Calculated properties

the gas-phase ion-pair formation e⁻ + SbO2F → SbO2⁺ + F⁻ + e⁻ | PBE0-D3(BJ)//ωB97X-D3(BJ) (remark: not checked against measurements; a ground state's spin is unsure) | thermodynamic energy threshold E_thr at 0 K: 10.27 eV
the gas-phase dissociative electron attachment e⁻ + Ti(OtBu) → Ti + OtBu⁻ | ωB97M-V//ωB97X-D3(BJ) (remark: not checked against measurements; a ground state's spin is unsure) | thermodynamic energy threshold E_thr at 0 K: 2.21 eV
Cu(OH)⁻ formation by electron attachment to gas-phase CuF(OH) with loss of a neutral fluorine atom | CCSD(T)//ωB97X-D3(BJ) (remark: not checked against measurements) | thermodynamic energy threshold E_thr at 0 K: 2.86 eV
dissociative electron ionisation of an isolated CF3I molecule giving neutral CF2I, F⁺ and 2 outgoing electrons | ωB97M-V//ωB97X-D3(BJ) | thermodynamic energy threshold E_thr at 0 K: 22.60 eV
loss of O⁻ from VO2F on gas-phase electron attachment to leave neutral VOF | CCSD(T)//ωB97X-D3(BJ) (remark: not checked against measurements; some of this molecule's thresholds have a large triples correction) | thermodynamic energy threshold E_thr at 0 K: 4.53 eV
gas-phase dissociative electron attachment e⁻ + Si(CH2Ph)F3 → Si(CH2Ph)F2 + F⁻ | B2GP-PLYP-D3(BJ)//ωB97X-D3(BJ) (remark: not checked against measurements) | thermodynamic energy threshold E_thr at 0 K: 3.59 eV
dissociative ionization of gas-phase CrO2 by electron impact to give CrO⁺ + O + 2e⁻ | B2GP-PLYP-D3(BJ)//ωB97X-D3(BJ) (remark: not checked against measurements; spin-contaminated) | thermodynamic energy threshold E_thr at 0 K: 14.27 eV
the gas-phase dissociative electron attachment e⁻ + GaCl2(OH) → GaCl2⁻ + OH | r2SCAN-D4//ωB97X-D3(BJ) (remark: not checked against measurements) | thermodynamic energy threshold E_thr at 0 K: 1.14 eV
gas-phase dissociative ionization e⁻ + SiMeI → SiMe⁺ + I + 2 e⁻ | r2SCAN-D4//ωB97X-D3(BJ) (remark: not checked against measurements) | thermodynamic energy threshold E_thr at 0 K: 10.25 eV
gas-phase dissociative electron attachment e⁻ + ZrCp(NMe2)3 → Zr(NMe2)3 + Cp⁻ | r2SCAN-D4//ωB97X-D3(BJ) (remark: not checked against measurements) | thermodynamic energy threshold E_thr at 0 K: 2.18 eV
gas-phase ion-pair formation e⁻ + Fe(C4H6) → Fe⁻ + 1,3-C4H6⁺ + e⁻, ligand: butadiene | B2GP-PLYP-D3(BJ)//ωB97X-D3(BJ) (remark: not checked against measurements) | thermodynamic energy threshold E_thr at 0 K: 9.37 eV
the gas-phase dissociative ionization e⁻ + SeMe(vinyl) → Se(vinyl) + CH3⁺ + 2 e⁻ | B2GP-PLYP-D3(BJ)//ωB97X-D3(BJ) (remark: not checked against measurements) | thermodynamic energy threshold E_thr at 0 K: 12.32 eV
gas-phase dissociative electron attachment e⁻ + SnCl2(NMe2)2 → SnCl2(NMe2) + NMe2⁻ | r2SCAN-D4//ωB97X-D3(BJ) (remark: not checked against measurements) | thermodynamic energy threshold E_thr at 0 K: 1.32 eV
gas-phase dissociative electron attachment e⁻ + Si(OMe)3(OPh) → Si(OMe)3 + OPh⁻ | ωB97M-V//ωB97X-D3(BJ) (remark: not checked against measurements) | thermodynamic energy threshold E_thr at 0 K: 2.44 eV
gas-phase dissociative ionization e⁻ + Sb(OMe) → Sb⁺ + OCH3 + 2 e⁻ | PBE0-D3(BJ)//ωB97X-D3(BJ) (remark: not checked against measurements; an atom's spin-orbit lowering may be too small) | thermodynamic energy threshold E_thr at 0 K: 11.12 eV
the gas-phase dissociative ionization e⁻ + CuCl(PF3) → Cu(PF3) + Cl⁺ + 2 e⁻ | PBE0-D3(BJ)//ωB97X-D3(BJ) (remark: not checked against measurements) | thermodynamic energy threshold E_thr at 0 K: 17.88 eV
the gas-phase ion-pair formation e⁻ + HfCl3(StBu) → HfCl2(StBu)⁺ (rearranged) + Cl⁻ + e⁻ | PBE0-D3(BJ)//ωB97X-D3(BJ) (remark: not checked against measurements) | thermodynamic energy threshold E_thr at 0 K: 8.07 eV
gas-phase dissociative ionization e⁻ + TaCl5(PMe3) → TaCl5 + PMe3⁺ + 2 e⁻ | ωB97M-V//ωB97X-D3(BJ) (remark: not checked against measurements) | thermodynamic energy threshold E_thr at 0 K: 9.21 eV
dissociative ionization of gas-phase SiHClBrI by electron impact to give SiHClI⁺ + Br + 2e⁻ | B2GP-PLYP-D3(BJ)//ωB97X-D3(BJ) (remark: not checked against measurements) | thermodynamic energy threshold E_thr at 0 K: 11.32 eV
gas-phase dissociative ionization e⁻ + GaMe(AsH3) → GaMe + AsH3⁺ + 2 e⁻ | PBE0-D3(BJ)//ωB97X-D3(BJ) (remark: not checked against measurements) | thermodynamic energy threshold E_thr at 0 K: 9.83 eV
capture of a free electron by vapor-phase Ru(CO)3(PF3) with dissociation to Ru(CO)3⁻ + PF3 | ωB97M-V//ωB97X-D3(BJ) (remark: not checked against measurements) | thermodynamic energy threshold E_thr at 0 K: 0.10 eV
dissociative electron ionisation of an isolated SbFBr molecule giving neutral SbF, Br⁺ and 2 outgoing electrons | CCSD(T)//ωB97X-D3(BJ) (remark: not checked against measurements) | thermodynamic energy threshold E_thr at 0 K: 14.38 eV
reaction Ti(GeH3)Cl3(g) + e⁻ → TiCl3⁻(g) + GeH3⁺(g) + e⁻ | PBE0-D3(BJ)//ωB97X-D3(BJ) (remark: not checked against measurements) | thermodynamic energy threshold E_thr at 0 K: 7.56 eV
gas-phase dissociative electron attachment e⁻ + Zr(iPr)(OMe)3 → Zr(iPr)(OMe)2⁻ + OCH3 | ωB97M-V//ωB97X-D3(BJ) (remark: not checked against measurements) | thermodynamic energy threshold E_thr at 0 K: 4.77 eV
the gas-phase dissociative ionization e⁻ + C2H5Br → CH2BrCH2 + H⁺ + 2 e⁻, parent molecule: bromoethane | B2GP-PLYP-D3(BJ)//ωB97X-D3(BJ) (remark: this method's mean absolute error is over its lab check's limit) | thermodynamic energy threshold E_thr at 0 K: 17.70 eV
gas-phase dissociative electron attachment e⁻ + Rh(acac) → Rh⁻ + acac, acac: acetylacetonato | B2GP-PLYP-D3(BJ)//ωB97X-D3(BJ) (remark: not checked against measurements; a ground state's spin is unsure; an atom's spin-orbit lowering may be too small) | thermodynamic energy threshold E_thr at 0 K: 2.35 eV
the gas-phase dissociative ionization e⁻ + ZnMe2(PMe3) → ZnMe2⁺ + PMe3 + 2 e⁻ | r2SCAN-D4//ωB97X-D3(BJ) (remark: not checked against measurements) | thermodynamic energy threshold E_thr at 0 K: 9.08 eV
gas-phase ion-pair formation e⁻ + VO(OMe) → V(OMe)⁺ + O⁻ + e⁻ | r2SCAN-D4//ωB97X-D3(BJ) (remark: not checked against measurements) | thermodynamic energy threshold E_thr at 0 K: 11.44 eV
gas-phase dissociative electron attachment e⁻ + GaMe3(NMe3) → GaMe3⁻ + NMe3 | ωB97M-V//ωB97X-D3(BJ) (remark: not checked against measurements) | thermodynamic energy threshold E_thr at 0 K: 1.08 eV
the gas-phase dissociative electron attachment e⁻ + InMe2(GeH3) → InMe(GeH3)⁻ + CH3 | B2GP-PLYP-D3(BJ)//ωB97X-D3(BJ) (remark: not checked against measurements) | thermodynamic energy threshold E_thr at 0 K: 0.84 eV
the gas-phase dissociative ionization e⁻ + InH(OMe)2 → In(OMe)2 + H⁺ + 2 e⁻ | B2GP-PLYP-D3(BJ)//ωB97X-D3(BJ) (remark: not checked against measurements) | thermodynamic energy threshold E_thr at 0 K: 16.35 eV
gas-phase dissociative electron attachment e⁻ + TiCp → Ti + Cp⁻ | PBE0-D3(BJ)//ωB97X-D3(BJ) (remark: not checked against measurements; a ground state's spin is unsure) | thermodynamic energy threshold E_thr at 0 K: 2.06 eV